Simulation summary

Task: estimate the transition-state theory on optB88-vdW//r2SCAN+rVV10 (no better than guessing on published processes) result for the initial uptake of bis(cyclopentadienyl)dimethylhafnium after the inhibitor (dimethylamino)trimethylsilane (100 Pa; a layer with a one-molecule gap in each cell wherever it stays) on clean copper (111) versus OH-terminated amorphous HfO<sub>2</sub> (6.7 OH/nm²) (precursor at 10 Pa) (remark: r2SCAN+rVV10 missed its lab check on sticking probabilities; first steps on ideal surfaces, not a film's selectivity; one patch of a glass that a learned potential made; the limits are for a further step that takes 1 s or no time; this approach missed its lab check on selectivity; uptake on Cu(111) may be too high; uptake on HfO2 is rough).
Answer: lower limit of log10 of the uptake rate on Cu(111) over that on HfO2 (150 °C) -11.8, lower limit of log10 of the uptake rate on Cu(111) over that on HfO2 (250 °C) -4.4, upper limit of log10 of the uptake rate on Cu(111) over that on HfO2 (150 °C) 0.4 and upper limit of log10 of the uptake rate on Cu(111) over that on HfO2 (250 °C) 0.5